Computed values

1. Pd4Au4Zn (I4/mmm): DFT-r2SCAN average atomic basin volume of palladium from Bader analysis 15.5 Å³, average atomic basin volume of gold from Bader analysis 17.4 Å³, average atomic basin volume of zinc from Bader analysis 11.2 Å³
2. FeCo5Ga4 (P4/mmm): DFT-r2SCAN average atomic basin volume of iron from Bader analysis 10.7 Å³, average atomic basin volume of cobalt from Bader analysis 11.9 Å³, average atomic basin volume of gallium from Bader analysis 11.5 Å³